Simulation summary

KAgO2 (space group Pmmm) (ε_biax = -3% in the (001) plane, all other strains zero) was studied in AM05, where its mean electron mass equals 0.69 electron masses.
Within r²SCAN+D4, tetragonal CHN is found to have a mean electron mass of 1.02 electron masses.
Au3PTe2S2 (space group Pc) (in the unit cell of Ag3PTe2S2) was studied in PBEsol, where its mean electron mass equals 0.58 electron masses.
AuScO2 (space group R-3m) was studied in PBEsol+U, where its mean electron mass equals 0.35 electron masses.
C6H8I2N2Ni (space group P2/c) was studied in rSCAN, where its mean electron mass equals 1.94 electron masses.
Within PBEsol, lutetium tantalate (space group I41/a) (remark: doubtful) is found to have a mean electron mass of 1.95 electron masses.
Within mTASK, O1-nickel dioxide (space group P-3m1) (uniaxially strained by +1.5% along [0001]) is found to have a mean electron mass of 1.12 electron masses.
Within optB88-vdW, Al2GeSe (space group I-42d) (-1.6% biaxial strain in the (001) plane) is found to have a mean electron mass of 0.10 electron masses.
CuGa2PS2 (space group I-4m2) (uniaxially strained by +3% along [001]) was studied in revTPSS, where its mean electron mass equals 0.14 electron masses.
Sr2TeSe2 (space group I4/mmm) (under 1 GPa) was studied in AM05, where its mean electron mass equals 0.30 electron masses.
Li2GeTe3 (space group Cc) was studied in PBEsol, where its mean electron mass equals 0.53 electron masses.
Within r²SCAN, UH2O4 (space group Cmce) (remark: doubtful) is found to have a mean electron mass of 4.18 electron masses.